LaY$_{2}$N$_{3}$ (No. 139) was studied in HSE, where its theoretical electronic band gap equals 0.50 eV. Within r²SCAN, TiCrC$_{2}$ (No. 194) is found to have a density ρ of 5.43 g cm⁻³, a decomposition energy (negative if stable) of 330 meV per atom, a cohesive energy of 6.01 eV per atom and a Fermi-level density of states of 0.10 per eV per atom. Within r²SCAN, LiB12C2 (Pm) is found to have an enthalpy of formation of -0.11 eV per atom. Within r2SCAN+U, KMnPO$_{4}$ (No. 148) is found to have a mean atomic volume of 14.6 Å³/atom. trigonal Bi$_{2}$Ge$_{2}$Te$_{5}$ was studied in HSE, where its theoretical lowest direct bandgap equals 1.10 eV. Within r²SCAN, Mn$_{3}$CuSi$_{4}$ (No. 146) is found to have a mean atomic volume of 11.6 Å³/atom. Within HSE, LiBiTe$_{2}$ (No. 166) is found to have a theoretical lowest direct bandgap of 1.59 eV. Within r²SCAN, Li$_{7}$Ag$_{5}$Se$_{6}$ (No. 5) is found to have a net spin moment of 0.00 μ_B/atom. Within GGA-PBE, PbTiO$_{3}$ (No. 91) is found to have a density ρ of 7.82 g cm⁻³, a decomposition energy (negative if stable) of 33 meV per atom and a cohesive energy of 5.80 eV per atom. Measurements on PbTiO3 (P4mm) find a density of 7.9 g/cm³ (single crystal). Within HSE, CuCoTe4 (P21/c) is found to have a theoretical electronic band gap of 0.00 eV. antifluorite K$_{2}$O was studied in QSGW, where its QSGW direct band gap equals 6.08 eV. V3RuP4 (Pmna) was studied in r²SCAN, where its mean atomic volume equals 13.4 Å³/atom. Within r2SCAN+U, Fe2(SO4)2F3 (P-1) is found to have a net spin moment of 0.00 μ_B/atom. Gd3Ir2In3Bi (P-6) was studied in r²SCAN, where its shear modulus G equals 42 GPa and its Young's modulus equals 110 GPa. CaCuAlN2 (P2/m) was studied in r2SCANh, where its net spin moment equals 0.00 μ_B/atom. Na4P2S6 (C2/m) was studied in r2SCANh, where its enthalpy of formation equals -1.02 eV per atom.